With r²SCAN, we obtain for Mn on Si sites of the (011) twin boundary in the C54 polymorph of TiSi2 (0.88 solute atoms per nm², with a the shortest axis and c the longest) a minimum Mn-Si internuclear distance of 2.36 Å, a minimum Mn-Ti internuclear distance of 2.55 Å, a Bader charge on the manganese solute of 0.05 e and a solute-induced expansion normal to the boundary (relative to the clean boundary) of 0.02 Å.

Calculations on Mn on the Si site at the (110) twin boundary in MnP-type NiSi (2.94 solute atoms per nm²) with r²SCAN yield a minimum Mn-Si internuclear distance of 2.46 Å, a minimum Mn-Ni internuclear distance of 2.47 Å, a Bader charge on the manganese solute of 0.73 e, a solute-induced expansion normal to the boundary (relative to the clean boundary) of 0.00 Å and a m_Mn, magnetic moment of the Mn solute of 3.71 μ_B.